DFT results

Formula  Case  Method  Remark  Result
Pt(MeCp)Me3 adsorbed on hydroxylated wurtzite ZnO(0001), with 5.6 bridging OH per nm²  coverage 0.92 per nm², intact  ωB97M-V//r2SCAN+rVV10  not checked against measurements; partly dissociated, with a bond stretched by over 18%; the slab has an unscreened polarization field; a bond of the surface opens  E_ads (negative for stable adsorption) -1.36 eV
Al(CH3)2Cl* on Al-terminated RuAl(100) precovered with 14.9 Al*/nm²  1.07 nm² cell  RPBE//rev-vdW-DF2  the same calculation in rev-vdW-DF2 missed its lab check on clean surfaces; the layer is metastable  adsorption energy (negative values indicate binding) -0.54 eV; weakening of adsorption relative to the clean surface (positive if weaker) 0.34 eV